Computed values

We ran PBE on a neutral titanium antisite on the ruthenium site in B2 TiRu (supercell size: 32 atoms, chemical potential limit: Ti-rich) and found that its formation energy is 0.35 eV. When a neutral selenium vacancy defect (site 2 of 3) in a sheet of ZrSSe (24-atom cell, chemical potentials of the pure elements) is calculated with MACE-MPA-0 (machine-learned potential), the formation energy is 2.24 eV. We ran SevenNet-0 (machine-learned potential) on a neutral hafnium vacancy defect (3-fold site) in η-Hf3N2 [R-3m] (supercell size: 35 atoms, chemical potential limit: N-rich) and found that its formation energy is -0.21 eV. We ran PBE+D3 on a neutral S interstitial in Mg6SeSTe4 [C2/m] (36-atom cell, from the pure elements) (remark: doubtful: it includes the strain energy of another functional's geometry) and found that its formation energy is 0.58 eV. We ran PBEsol on neutral argon in an interstitial position in loellingite iron diarsenide (supercell size: 24 atoms, chemical potential limit: Fe-rich) and found that its formation energy is 8.47 eV. When a neutral hafnium interstitial in Hf2SSe2Te [P3m1] (+1.2% biaxial epitaxial strain on (0001) (ordered-phase indexing), 24-atom simulation cell, elemental phases as reference) is calculated with LDA (remark: doubtful: it includes the strain energy of another functional's geometry), the formation energy is -1.56 eV. We ran PBE+D3(BJ) on a neutral phosphorus vacancy defect (next to 4 In) in In3GaP3Sb [Pm] (32-atom cell, chemical potentials of the pure elements) (remark: doubtful: it includes the strain energy of another functional's geometry) and found that its formation energy is 1.31 eV. We ran PET-OMat-S (machine-learned potential) on a neutral platinum antisite on the nickel site in PtNi2 [P-3m1] (supercell size: 27 atoms, chemical potential limit: Pt-rich) and found that its formation energy is -0.24 eV. We ran revPBE on a neutral sulfur vacancy defect (site 3 of 3) in Mo4Se5S3 [Cm] (24-atom cell, chemical potentials of the pure elements) (remark: doubtful: it includes the strain energy of another functional's geometry) and found that its formation energy is 2.84 eV. We ran PBE on a neutral lithium vacancy defect in LiTiO2 [I41/amd] (32-atom cell, chemical potentials of the pure elements) and found that its formation energy is 1.48 eV. When neutral hydrogen in an interstitial position in zinc blende cadmium sulfide (supercell size: 32 atoms, chemical potential limit: S-rich) is calculated with SevenNet-l3i5 (machine-learned potential), the formation energy is 0.73 eV. We ran AM05 on a neutral C interstitial in Ru [Fm-3m] (27-atom cell, from the pure elements) (remark: doubtful: it includes the strain energy of another functional's geometry) and found that its formation energy is 0.47 eV.